First-principles data

A Mg atom (bonded to 4 C, and to 2 N of the surface) of intact adsorbed MgCp2 on bare GaN(10-10) (coverage 1.01 per nm²) was studied in r²SCAN ΔSCF on r²SCAN+rVV10 geometries (remark: its lab check passed, but had no case like this; partly dissociated, with a bond stretched by over 18%; its calibration, in a metal, may not carry over), where its Mg 2p3/2 core ionization energy (relative to the vacuum level of the surface with no adsorbate, calibrated using one experimental peak) equals 55.88 eV.

Within LDA, La- and Ta-codoped o-HfO₂ (Pca2₁), La at 6.25% and Ta at 6.25% of the cation sublattice ((001) film at +2% biaxial strain, one quasi-random Hf28La2Ta2O64 cell, uniform polarization reversal with the polar and spacer layers swapping roles) (remark: not checked against measurements) is found to have a barrier height for polarization switching of 23.4 meV per formula unit, an end-point energy difference of the switching path (final minus initial) at fixed dopant arrangement of -3.7 meV per formula unit and a half of the polarisation reversal 2P_s along the c-axis of 48.3 μC/cm2.

Within LAK on r²SCAN geometries, an O atom (bonded to 3 In and 1 Ga; 3.71 Å from the defect) at an O vacancy (charge 0; the missing O was bonded to 4 In; nearest metals In at 1.7 Å, In at 1.9 Å, In at 2.3 Å, In at 2.4 Å and Ga at 3.5 Å) in amorphous In-Ga-O with In:Ga = 2:1 (remark: such values missed their lab check; a learned potential made the glass; it may ionize in a larger cell) is found to have a ¹⁷O QCC (C_Q) of 3.15 MHz.

Within PBEsol at r²SCAN's lattice, a Be dopant on a Ga site next to a Ga vacancy in zinc blende AsGa (charge -1, Cs symmetry, local vibrational mode: the highest of 3) (remark: the ground state's spin is unsure) is found to have a harmonic frequency calculated in the 64-atom host supercell with one k-point of 449 cm^-1.